Computed values

compound	symmetry	theory	theoretical band gap [eV]
ZnIn2SnP4	I-42m	r2SCAN+rVV10	1.1